Q: What does PBEsol ΔSCF on r²SCAN+rVV10 geometries give for a surface Hf atom (bonded to 5 O and N, and to Cl of the adsorbate; 1.3 Å below the adsorbate-free surface's top heavy atom; one of 2 alike) beside intact adsorbed HfCl4 on aminated monoclinic HfO2(001), with 3.8 bridging NH2 and 3.8 bridging OH per nm² (coverage 0.95 per nm²) (remark: its lab check passed, but had no case like this; the surface is metastable, as it has a lower form; its calibration, in a metal, may not carry over; less sure for a transition metal in a compound)?
A: The core-level Hf 4f7/2 binding energy (from the vacuum level of the adsorbate-free surface, calibrated to one measured line) is 20.19 eV.

Task: estimate the rev-vdW-DF2 result for an antiparallel bilayer of H-WTe2 on HfS2 in AbC CbC stacking (stacking order: bottom → top, anions: uppercase, in-plane lattices: strained to match) (remark: not checked against measurements; rough, as the gap is nearly or fully closed).
Answer: electrostatic potential step (vacuum above minus below) 461.6 mV

Task: estimate the rev-vdW-DF2 result for the reaction SiF₂* → SiF* + F* on Si-terminated ZrSi₂(021) (axes c < a < b) (remark: the barrier may be too low, as DFT didn't follow the whole path).
Answer: Si-F distance in the transition state (breaking bond) 2.25 Å, magnitude of the transition state's imaginary frequency (rigid slab) 136 cm-1, net Bader charge on the adsorbate in the transition state -0.70 e and zero-point correction to the forward barrier -0.03 eV

Q: What does DD-PBE0 on HSE06 geometries give for the B-Mg pair (B_Al–Mg_Al) in aluminum nitride AlN (charge +1, spin 1, about Cs symmetry, nucleus: Al with 4 N at 1.86 to 1.90 Å, 1.9 Å from the atom with the most spin, mean of 2 alike)?
A: The quadrupole coupling eQVzz/h of ²⁷Al is 4.08 MHz and the net spin on the atom (in its Voronoi cell) is 0.003 electrons.